PBE gives CaPt2Al9 (No. 191) a lattice constant a of 8.212 Å, a lattice constant c of 3.933 Å, a density of 4.865 g/cm³, a mean distance to the nearest neighbour of 2.635 Å, a shortest distance from Ca to its first shell of neighbours of 3.478 Å and a longest distance from Ca to its first shell of neighbours of 3.478 Å.
LDA gives Fe5Pt3Ni2 (No. 10) (remark: doubtful) a net moment of 1.53 μB per atom.